We ran revPBE+D3 on YbFe2O4 in R-3m (remark: D3 may have made this false) and found that its magnetic moment is 0.07 Bohr magnetons per atom.

When C15 ZrMo2 is calculated with DFT-LDA, the C33 is 278 GPa, the C44 is 64.8 GPa and the C66 is 64.8 GPa.